First-principles data

Nd$_3$BeCrS$_7$ (space group P6$_3$) by r2SCAN -> formation energy -1.89 eV per atom
Cs$_3$NaCe$_3$Te$_8$ (space group R$\bar{3}$m) by r2SCAN+rVV10 -> formation energy -1.34 eV per atom
CsFePuCl6 (space group C2) by r2SCAN+U -> formation energy -2.00 eV per atom
V$_4$C$_2$AsS (space group P$\bar{6}$m2) by r2SCAN -> formation energy -0.73 eV per atom
ZrPt$_6$Sn (space group P4/mmm) by r2SCAN -> formation energy -0.76 eV per atom
Ca$_2$Rh$_3$PdGa$_4$ (space group P$\bar{4}$m2) by r2SCAN -> formation energy -0.77 eV per atom
YRhSi3 (space group Cmmm) by r2SCAN -> formation energy -0.77 eV per atom
Nb$_2$IrB$_2$ (space group P4/mbm) by r2SCAN -> formation energy -0.74 eV per atom
Ce$_2$Ru$_2$Al (space group Cmce) by r2SCAN -> formation energy -0.52 eV per atom
NaBa$_3$Tc$_2$O$_9$ (space group P$\bar{3}$m1) by r2SCAN -> formation energy -2.39 eV per atom
Cs$_2$IrO$_2$Cl$_4$ (space group I4/mmm) by r2SCAN+rVV10 -> formation energy -1.37 eV per atom
HoPtSi (space group Pnma) by r2SCAN -> formation energy -1.31 eV per atom
La$_2$Ir$_7$ (space group R$\bar{3}$m) by r2SCAN -> formation energy -0.50 eV per atom
PbNpOsO$_6$ (space group P$\bar{3}$1c) by r2SCAN+U -> formation energy -1.98 eV per atom
Y$_6$GeTe$_3$Se$_2$ (space group C2/m) by r2SCAN+rVV10 -> formation energy -1.73 eV per atom
Mg$_{10}$Zn$_3$Ga$_3$ (space group P$\bar{6}$2m) by r2SCAN -> formation energy -0.10 eV per atom
La$_2$Au$_7$Al$_{12}$ (space group P$\bar{3}$) by r2SCAN -> formation energy -0.58 eV per atom
Cs$_2$PtI$_2$Br$_4$ (space group I4/mmm) by r2SCAN+rVV10 -> formation energy -1.14 eV per atom
CoRu3Ir12 (space group P4/mmm) by r2SCAN -> formation energy -0.03 eV per atom
K$_2$MnU$_2$S$_6$ (space group C2/m) by r2SCAN+rVV10 -> formation energy -1.61 eV per atom
Sc$_6$Rh$_2$Pd (space group Fmmm) by r2SCAN -> formation energy -0.64 eV per atom
Pd$_3$B (space group P6$_3$22) by r2SCAN -> formation energy -0.25 eV per atom
YScS2Br2 (space group Pmm2) by r2SCAN+rVV10 -> formation energy -2.18 eV per atom
NiRhPt$_2$ (space group P4/mmm) by r2SCAN -> formation energy -0.07 eV per atom
Ba2UTe4 (space group Pbam) by r2SCAN+rVV10 -> formation energy -1.62 eV per atom
NiTi$_2$S$_4$ (space group Fd$\bar{3}$m) by r2SCAN -> formation energy -1.34 eV per atom
Y$_2$Ir$_4$AlGe$_3$ (space group P$\bar{4}$m2) by r2SCAN -> formation energy -0.90 eV per atom
LaCu$_4$Al (space group P$\bar{6}$m2) by r2SCAN -> formation energy -0.21 eV per atom
Pd$_2$AgSn$_2$ (space group P$\bar{3}$m1) by r2SCAN -> formation energy -0.36 eV per atom
TlPdPu$_2$S$_4$ (space group Cmcm) by r2SCAN -> formation energy -1.48 eV per atom
Rb$_2$NaZnAs$_2$ (space group Ibam) by r2SCAN+rVV10 -> formation energy -0.49 eV per atom
Ca2NiIrZn (space group Imm2) by r2SCAN -> formation energy -0.37 eV per atom